When a freestanding sheet of HgTeSe2 (C2/m, No. 12) (number of layers: 2) is calculated with r2SCAN+D3(BJ), the calculated smallest direct gap is 0.977 eV. When the (11-20) surface of ScIn2N3 (P3m1) (7.0 Å film) is calculated with DFT (PBEsol), the ionization potential is 4.67 eV. We ran r2SCAN meta-GGA on Pt2PdGe4(11-20) surface (R-3m, No. 166) (slab thickness = 6.0 Å) and found that its density of states within about 0.2 eV of the Fermi level is 0.450 states/eV per atom. We ran r2SCAN meta-GGA on an antimony dopant on a tin site (8-fold site) in Hf5Sn4 (P6_3/mcm, No. 193) (1/16 substitution) and found that its lattice constant a is 8.723 Å, its lattice constant c is 5.899 Å, its mean distance from the doped site to its 8 nearest neighbours is 2.889 Å and its change in volume per atom is 0.088 %. We ran AM05 on WAlO4 (Cmmm, No. 65) (remark: doubtful: the cell's symmetry or starting geometry may have kept it from a lower structure) and found that its density of states within about 0.4 eV of the Fermi level is 0.205 states/eV per atom. When TaGaOBr2Cl2 (P1, No. 1) is calculated with SG4, the calculated band gap is 1.48 eV. When a freestanding sheet of gray As (1 ML) is calculated with DFT-LDA, the electron affinity is 4.06 eV. When a neutral vacant indium site (site 4 of 7) in In7GaSe6S2 (Pm, No. 6) (32-atom supercell, referenced to the pure elements) is calculated with HSE06+D3(BJ) (remark: doubtful: it includes the strain energy of another functional's geometry), the defect formation energy is 3.08 eV. We ran DFT (PBEsol) on orthorhombic SrNbO3(100) surface (slab thickness = 8.5 Å) and found that its work function is 2.91 eV. We ran HSE06 hybrid DFT on an iridium dopant on a rhodium site in Hf3Rh2In3 (P-62m, No. 189) (1/6 substitution) and found that its substitution energy is -0.09 eV. When Ti2C(10-10) surface (P-3m1, No. 164) (slab thickness = 10.5 Å) is calculated with vdW-DF3-opt2 (remark: doubtful: it includes the strain energy of another functional's geometry), the surface energy is 2.76 J/m². When a neutral vacant carbon site in Ti2Nb3CN4 (P-6m2, No. 187) (40-site supercell) is calculated with r2SCAN meta-GGA, the density of states within about 0.4 eV of the Fermi level is 0.402 states/eV per atom.